DFT results

- gas-phase reaction SiMe2(OMe)2 + H2O → SiMe(OH)(OMe)2 + CH4: r²SCAN-D4//PBE0-D3(BJ) reaction enthalpy at 298 K -115.8 kJ/mol
- appearance of Ta⁺ from gas-phase TaO under electron impact (co-products: O + 2 e⁻): r²SCAN-D4//ωB97X-D3(BJ) (remark: not checked against measurements; an atom's spin-orbit lowering may be too small) thermochemical threshold energy at 0 K 15.40 eV
- amorphous SiO2 with 4.1×10¹⁴ OH/cm², reaction O-H* + AlMe2(OiPr) → O-AlMe2* + iPrOH (AlMe2(OiPr) = isopropoxodimethylaluminium) at a full inhibitor layer of bis(dimethylamino)dimethylsilane (bound by SiMe2(NMe2)2 + H* → SiC4H12N* + C2H7N; 2.1 per nm²), in-plane cell area 1.45 nm², pressure of the gas 10 Pa: transition-state theory on rev-vdW-DF2//r²SCAN+rVV10 (remark: not checked against measurements; one patch of a glass that a learned potential made; the slab has a lower form; with estimated vibrations) Arrhenius activation energy of desorption of the gaseous product (250 °C) 0.72 eV, log10 of the rate constant of desorption of the gaseous product in s⁻¹ (250 °C) 10.0
- gas-phase dissociation NbMe4 → NbMe3 + CH3: CCSD(T)//ωB97X-D3(BJ) (remark: not checked against measurements) bond dissociation energy at 0 K 2.88 eV
- rhombohedral ZnInGaO4 (space group R3m, #160), substitutional niobium on the indium site, ordered cell, q = +2, no phonon-electron scattering, n_def = 1e20 cm⁻³, isotropic average: PBEsol (partly with r²SCAN force constants) + T-matrix and Boltzmann transport (remark: the same calculation in r2SCAN missed its lab check on dopants that give free carriers; the change in the bonds probably reaches beyond the atoms calculated; the real, disordered material conducts heat much less well) lattice thermal conductivity at 300 K (with only the defect's mass change) 23.0 W/(m K)
- clean TiN(100) slab, N atom (in C9H24HfN3; bonded to 2 C and Hf, and to Ti of the surface; one of 2 alike) of the adsorbed product of the step Hf(NEtMe)4 → Hf(NEtMe)3* + NEtMe*, θ = 0.86 nm⁻²: r²SCAN+rVV10 (remark: the product may have lower forms) bond length N-C 1.47 Å, bond length N-Hf 2.10 Å, bond length N-Ti (to the surface) 2.42 Å, height above the adsorbate-free surface's top heavy atom 2.4 Å
- gas-phase reaction SiCl3(NEt2) → SiHCl3 + EtN=CHMe: ωB97M(2)//PBE0-D3(BJ) (remark: not checked against measurements) activation enthalpy at 298 K (one step) 291.7 kJ/mol
- aqueous oxidation of the Si-Ge bond of SiH-Ge at a corner of a ten-atom cage cut from silicon and capped with H, as on a (111) face, with Si elsewhere (a cluster model of SiGe) by HO2⁻, reactants plus 3 explicit H2O, etchant conc. 1 M, multistep oxidative route: ωB97M-V/SMD//B3LYP-D4 (remark: this method missed its lab check; ωB97M-V's barriers for Ge and SiGe are far above those from measured etch rates) Gibbs energy barrier at 25 °C (largest rise from the reactants or any minimum reached first) 61.0 kJ/mol, log10 of the Eyring rate per bond in s⁻¹ (25 °C, 1 mol/L of etchant) 2.1, log10 of the second-order Eyring rate constant per bond in L mol⁻¹ s⁻¹ (25 °C, dilute limit) 2.1
- Co substitutional at the Te site of freestanding single-layer 2H-MoTe2: HSE06 (remark: such values missed their lab check) transition level above valence band (+1/0) 0.33 eV, transition level below conduction band (+1/0) 1.24 eV, transition level relative to the vacuum level (+1/0) -4.89 eV, transition level above valence band (0/-1) 1.07 eV, transition level below conduction band (0/-1) 0.50 eV, transition level relative to the vacuum level (0/-1) -4.14 eV
- gaseous IrCp(PH3), name: (cyclopentadienyl)(phosphine)iridium: PBE0-D3(BJ)//ωB97X-D3(BJ) (remark: not checked against measurements) vertical ionization energy 6.39 eV, adiabatic ionization energy 6.16 eV, vertical electron affinity 0.55 eV, adiabatic electron affinity 0.86 eV, anion vertical detachment energy 1.05 eV
- an isolated pair of neutral Cr and Pb atoms, lowest electronic state found, spin-unrestricted: scalar-relativistic CCSD(T) (remark: unlike r2SCAN's) net number of unpaired spins (1.2 Å apart) 0.00, net number of unpaired spins (1.4 Å apart) 2, net number of unpaired spins (1.5 Å apart) 2
- cubic GaAs (space group F-43m, #216), primary knock-on arsenic atom, primary knock-on atom with 4 bonds to Ga, given 15.7 eV of kinetic energy along [0.17 -1 0.01], 48° from head-on with a bonded neighbor, aimed 1.6 Å wide of the Ga atom 4.4 Å ahead, one 144-atom simulation at 0 K: r²SCAN molecular dynamics number of vacant As sites left 1, number of vacant Ga sites left 0.00, number of atoms left out of place (interstitial, shifted or on another element's site) 3, number of atoms that took a like atom's site 0.00, final distance of the struck atom from its site 4.6 Å
- yttrium-doped wurtzite Al0.75Sc0.25N (8.33% of cation sites), film orientation (0001), -1% biaxial strain, single quasi-random Al32Sc12Y4N48 supercell, lowest unconstrained path located for switching 48 formula units: HSE06 on r²SCAN+rVV10 geometries (remark: not checked against measurements) switching barrier 62.1 meV per formula unit
- gaseous NI3: PBE0-D3(BJ) dipole moment 0.60 D, HOMO energy -7.06 eV, calculated HOMO-LUMO gap 3.08 eV, zero-point energy 11.2 kJ/mol, standard entropy at 298 K 354 J/(mol K), harmonic wavenumber of the strongest infrared band 574 cm-1
- gas-phase reaction ReBr3 → ReBr2 + Br: a collision-limit estimate on ωB97M-V//PBE0-D3(BJ) (remark: not checked against measurements) log10 of an upper bound on the high-pressure rate constant in s⁻¹ (200 °C) -12.2, log10 of an upper bound on the high-pressure rate constant in s⁻¹ (300 °C) -7.4, log10 of an upper bound on the high-pressure rate constant in s⁻¹ (400 °C) -4.0
- gaseous AlHBr2, name: dibromohydridoaluminium: binary-encounter-Bethe (BEB) theory on Hartree-Fock orbitals with an ωB97M-V threshold (remark: not checked against measurements) electron-impact ionization rate coefficient (Maxwellian electrons, kT = 2 eV) 2.6e-16 m³/s, electron-impact ionization rate coefficient (Maxwellian electrons, kT = 3 eV) 2.5e-15 m³/s, electron-impact ionization rate coefficient (Maxwellian electrons, kT = 5 eV) 1.7e-14 m³/s, electron-impact ionization rate coefficient (Maxwellian electrons, kT = 10 eV) 8.6e-14 m³/s
- clean Ru(0001) surface, reaction [C5H7O2]* + Ru(cymene)(chd) → [C5H7O2]Ru(cymene)* + chd (Ru(cymene)(chd) = (1,3-cyclohexadiene)(p-cymene)ruthenium) at a full inhibitor layer of acetylacetone (enol) (bound by Hacac → C5H7O2* + ½ H2; 2.5 per nm²), in-plane cell area 1.57 nm², pressure of the gas 10 Pa: transition-state theory on optB88-vdW//r²SCAN+rVV10 (remark: not checked against measurements; from a constrained structure, not a true saddle; other bonds change too; the products lie above the transition state; with estimated vibrations) log10 of the net rate per site in s⁻¹, ignoring competing reactions (150 °C) -23.3, log10 of the net rate per site in s⁻¹, ignoring competing reactions (250 °C) -18.9, log10 of the net rate per site in s⁻¹, ignoring competing reactions (350 °C) -15.9
- monoclinic InAl7N8 (space group Cm, #8), substitutional calcium on the aluminum site, ordered alloy, Wyckoff position 2a, coordinated by 4 N at an average distance of 1.91 Å, chemical potentials referenced to the elemental phases: r²SCAN with HSE06 band edges (remark: not converged with the cell's size; not checked against measurements) formation energy with Fermi level in mid gap 2.79 eV, most stable charge with Fermi level in mid gap -1 e
- gas-phase dissociation SnCl3(OPh) → SnCl3 + OPh: ωB97M-V//ωB97X-D3(BJ) (remark: not checked against measurements) bond dissociation energy at 0 K 2.32 eV
- silver at the [1-10] tilt Σ3 (111) symmetric coincidence-site-lattice grain boundary in BCC Mo, 0.69 nm² per solute atom: r²SCAN (remark: not checked against measurements) free-surface segregation energy from a substitutional site in bulk Mo (negative if bound) (solute left where the cleavage finds it) -2.11 eV
- adsorbed indium cluster of 2 atoms on single-layer WSe2, lowest-lying isomer found, unreacted with the support: r²SCAN+rVV10 (remark: this method missed its lab check) binding energy per atom against isolated adatoms (positive if bound) 0.30 eV, energy to detach one atom as an isolated adatom 0.61 eV, binding energy per atom against free atoms (positive if bound) 1.21 eV
- (3-aminopropyl)triethoxysilane adsorbed on hydroxylated monoclinic HfO2(-111), with 2.3 terminal OH and 2.3 bridging OH per nm², undissociated, 0.76 molecules/nm²: r²SCAN+rVV10 (remark: partly dissociated, with a bond stretched by over 18%; a bond of the surface opens) shortest bond from adsorbate N to surface Hf 2.35 Å, shortest bond from adsorbate O to surface Hf 2.07 Å, shortest bond from adsorbate Si to surface O 1.69 Å, shortest hydrogen bond (O-H···O, from the surface's H to the acceptor) 1.87 Å, largest change in Si-O bond length on adsorption 0.306 Å, largest change in Si-C bond length on adsorption 0.073 Å
- P in place of one N atom 0.8 Å below the N-terminated ε-TaN(10-11) surface: r²SCAN+rVV10 on rescaled rev-vdW-DF2 geometries (remark: the same calculation in rev-vdW-DF2 missed its lab check on pure metals) substitution energy (P taken from gaseous PH3 minus 3/2 H2, N returned to gaseous NH3 minus 3/2 H2) 0.13 eV, segregation energy (from the like site 4.8 Å deep, negative if this site is favored) -3.14 eV
- one nitrogen atom introduced into the amorphous Ta4N5 structure, averaged over structural models: r²SCAN (remark: not checked against measurements; the glass itself settled at a site, which makes this unsure; a most stable site has a host atom moved to another place, and a lower one may have been missed; an unconverged hop may be higher; exchange with the host's own atoms wasn't searched, and may be easier; a learned potential made the glass) zero-point correction to the activation energy of diffusion -0.02 eV
- In-Ga-Zn oxide (amorphous, 2:1:1 metal atomic ratio), Zn atom (bonded to 4 O; 3.81 Å from the defect) at interstitial H (charge -1; as H on metal; nearest metals Zn at 1.6 Å, In at 2.1 Å, Ga at 2.7 Å, Zn at 2.8 Å and In at 3.2 Å): LAK on r²SCAN geometries (remark: such values missed their lab check; a learned potential made the glass; usually not the lowest form at this charge) quadrupole coupling C_Q of ⁶⁷Zn -38.0 MHz
- ZrO2 with the monoclinic P21/c structure and dual cation substitution by Mg (3.12%) and W (3.12%), zero pressure, one Zr30MgWO64 SQS: r²SCAN (remark: not checked against measurements) shortest edge of the pseudocubic cell 5.144 Å, middle edge of the pseudocubic cell 5.210 Å, longest edge of the pseudocubic cell 5.325 Å
- clean AlN(11-20) surface, reaction Mg (adatom) + Al (top layer) → Mg (top layer) + Al (adatom) (incorporation of an adatom), A = 1.07 nm² per surface cell: r²SCAN+rVV10 (remark: not checked against measurements) incorporation energy (negative if favourable) 0.60 eV
- In-Ga-Zn oxide (amorphous, 3:1:2 metal atomic ratio), Ga atom (bonded to 4 O; 3.85 Å from the defect) at an O vacancy holding two H (charge 0; as two H on metals; the missing O was bonded to 2 In, 1 Ga and 1 Zn; nearest metals In at 2.1 Å, In at 2.1 Å, Ga at 2.3 Å, Zn at 2.8 Å and Ga at 3.3 Å): r²SCAN (remark: such values missed their lab check; a learned potential made the glass; includes a lasting rearrangement of the glass) quadrupole coupling C_Q of ⁷¹Ga -12.7 MHz, field-gradient asymmetry η 0.51
- gas-phase ion-pair formation e⁻ + IrCp(CO)(PH3) → IrCp(PH3)⁻ + CO⁺ + e⁻: PBE0-D3(BJ)//ωB97X-D3(BJ) (remark: not checked against measurements) thermochemical threshold energy at 0 K 16.32 eV
- one Sn atom on free-standing monolayer 1H-MoS2 with three empty S columns about one ring: rev-vdW-DF2 on r²SCAN+rVV10 geometries (remark: the same calculation in r2SCAN+rVV10 missed its lab check) binding energy (at its deepest site, against the free atom, positive if bound) 4.75 eV, energy relative to the free atom (at the transition state for passing through) -2.54 eV, energy relative to an adatom on the pristine sheet (at its deepest site) -3.54 eV, energy relative to an adatom on the pristine sheet (at the transition state for passing through) -1.33 eV
- hydroxylated α-Al2O3(0001) surface with 15.3 bridging OH groups per nm², band of the bend of OH bonded to two Al (the 2nd highest in wavenumber of 3 such; 2 modes per cell) at the reacting site before the step O-H* + SiMe3(NMe2) → O-SiMe3* + HNMe2, in-plane cell area of 1.4 nm²: PBEsol (remark: not checked against measurements; less sure, as it couples to atoms that were held) infrared intensity (per cell, field normal to the surface) 6.0 km/mol
- EtSH adsorbed on 4H-SiC(0001), with one H on each top Si atom, undissociated, 1.02 molecules/nm²: r²SCAN+rVV10 (remark: not checked against measurements) adsorption energy (negative if bound) -0.25 eV